Crystal  Symmetry  measured  Functional  Enthalpy of formation [eV per atom]
Cr₁₁Se₁₈  P2/m  -  r²SCAN  -0.72
Fe₂AlB₂ MAB phase  -  -  r²SCAN  -0.31
CoNi2Zn  Fm-3m  -  r²SCAN  -0.05
MgAl₁₅Hf₇AsO₄₀  Pm  -  r2SCAN0  -3.33
magnesium telluride  F-43m  MgTe (phase not stated): formation enthalpy -209.3 kJ/mol (298.15 K)  r²SCAN  -1.06
BaMg₃CdTe₅  P2₁3  -  r2SCAN+rVV10  -1.09
GaAl₂RhO₆  R3  -  HSE  -2.26
Cu3VO4  I-42m  -  r2SCANh  -1.37
N₂H₈ThW₆S₂₀Br₈Cl₆  P-1  -  HSE06+D3  -0.65
KSr₄Ti₂Ta₆Ru₁₆Sn₈  I4mm  -  r2SCAN+rVV10  -0.47
Ca2Pt3Ga  R-3m  -  r²SCAN  -1.05
bismuth tetratitanate  C2/c  -  r²SCAN  -2.76
CsTaS₂  P6₃/mmc  -  r2SCAN+rVV10  -1.26
In2Ti2Nb2N3  P-3m1  -  r²SCAN  -1.15
Hf₅Ga₂C₃  R-3m  -  r²SCAN  -0.91
CsSrRu4As4  P4/mmm  -  GGA-PBEsol  -0.53
Ca₂FeGaO₅  Pnma  -  HSE  -2.43
Ba₄V₂O₈Te  C2/m  -  r²SCAN  -2.94
HoSc₃Se  Pbcm  -  r²SCAN  -0.78
V₁₇S₃₂  P1  -  r²SCAN  -1.06
Ta3Mo2Bi2  I4/mmm  -  r²SCAN  -0.05
Ga₅B₃P₈  P-4  -  r2SCAN+rVV10  -0.38
ThSnTe₃  Pnma  -  r2SCAN+rVV10  -0.91
Ni₂Pt₇  I4/mmm  -  r²SCAN  -0.08